Simulation summary

[rVV10] NiGaS2Br2 (Pmm2, No. 25) (remark: doubtful): density of states within about 0.2 eV of the Fermi level = 0.446 states/eV per atom, largest spin moment on one atom = 0.134 μB
[DFT-LDA] GaCl3 (C2/m): computed band gap = 3.2 eV
[DFT (PBEsol)] Ag2Se (P2_12_12_1, No. 19), (001) slab, 3.8 Å film: ionization potential = 4.7 eV
[r2SCAN meta-GGA] WMoGe2Si2 (Cmmm): lattice constant a = 4.624 Å, lattice constant b = 8.000 Å, lattice constant c = 4.614 Å
[revTPSS] ordered Ta0.5Nb0.5C (P4/mmm, No. 123), neutral niobium-on-tantalum antisite defect, 32-atom cell: density of states within about 0.4 eV of the Fermi level = 0.334 states/eV per atom
[DFT-LDA] ordered Sn0.5Ge0.5O2 (Pnc2, No. 30), neutral germanium-on-tin antisite defect, 24-atom cell, from the pure elements: formation energy = -0.1 eV
[WC] B2 MgSc (Pm-3m, No. 221), (110) slab, 5.0 Å film (remark: doubtful): density of states at the Fermi level = 1.704 states/eV per atom
[rSCAN] Zn3STe2 (P3m1, No. 156), (11-20) slab, 4.1 Å film (remark: doubtful: it includes the strain energy of another functional's geometry): surface energy = 0.2 J/m2
[PET-OMat-S (machine-learned potential)] CrFeNiCu (P4mm, No. 99): formation energy = 0.1 eV/atom
[DFT (PBE)] Si3Ge5 (P-43m), N substituting for Ge (next to 4 Ge), 1 in 20: lattice constant a = 5.585 Å, mean distance from the doped site to its 4 nearest neighbours = 2.133 Å, change in volume per atom = -3.286 %
[PBE+D3(BJ)] NbWS4 (Pm), sheet, 2 layers: density of states within about 0.2 eV of the Fermi level = 0.480 states/eV per atom
[PBE+D3(BJ)+SOC] antifluorite Li2Te (Fm-3m), (111) surface, 14.9 Å film: ionization potential = 4.1 eV
[DFT (PBEsol)] ordered Hf0.75Ti0.25O2 (Fmm2, No. 42), zirconium-for-hafnium substitution (4-fold site), 1 in 6: lattice constant a = 7.072 Å, lattice constant b = 7.046 Å, lattice constant c = 10.31 Å, mean distance from the doped site to its 4 nearest neighbours = 2.050 Å, change in volume per atom = 0.417 %
[MACE-MPA-0 (machine-learned potential)] Zr3TiGaAl3 (Pm, No. 6): volume = 18 Å³/atom
[DFT (PBE)] Pb4SnSe5 (I4/mmm, No. 139): lattice constant a = 4.372 Å, lattice constant c = 30.92 Å, density = 7.542 g/cm³, mean distance to the nearest neighbour = 3.068 Å, shortest distance between two atoms = 3.034 Å
[r2SCAN meta-GGA] ScTa2NbRe2 (Cm, No. 8): formation energy = -0.2 eV/atom